Calculated properties

gaseous NbCl5(OMe2)⁺, doublet, cation of: pentachloro(dimethyl ether)niobium by ωB97X-D3(BJ) => q<sub>Hirshfeld</sub>(Nb) 0.76 e, minimum Hirshfeld charge on a single Cl atom -0.04 e, maximum Hirshfeld partial charge among the Cl atoms 0.03 e, Hirshfeld charge q(Me₂O) 0.29 e, Hirshfeld atomic spin population of niobium 0.00, minimum Hirshfeld atomic spin population ρ<sub>s</sub>(Cl) 0.00